| Crystal | Case | Theory | Interlayer spacing between layers 1 and 2 from the bottom (nearest atomic planes) [Å] | Interlayer spacing between layers 2 and 3 from the bottom (nearest atomic planes) [Å] | Interlayer spacing between layers 3 and 4 from the bottom (nearest atomic planes) [Å] | Interlayer spacing between layers 4 and 5 from the bottom (nearest atomic planes) [Å] | Interlayer spacing between layers 5 and 6 from the bottom (nearest atomic planes) [Å] |
|---|---|---|---|---|---|---|---|
| 6-layer WS$_{2}$ with AbA BcB AbA BcB CaC BcB stacking | stacking listed bottom to top, anions in uppercase | r2SCAN+rVV10 | 3.131 | 3.119 | 3.118 | 3.119 | 3.130 |